Calculated properties

r2SCAN predicts that a Zn atom (with a share of the trapped electrons; neighbours O at 2.01, 2.01 and 2.26 Å; nearest metal Zn at 2.44 Å; 2.42 Å from the defect) at an O vacancy (charge 0; the missing O was bonded to 1 Ga and 2 Zn; nearest metals Zn at 1.8 Å, Zn at 2.4 Å, Ga at 3.5 Å, Zn at 3.6 Å and Zn at 3.6 Å) in amorphous InGaZnO4 (remark: a learned potential made the glass; it may ionize in a larger cell; includes a lasting rearrangement of the glass) has a change in s-orbital occupation in the atomic sphere relative to the same atom in the defect-free structure of 0.07.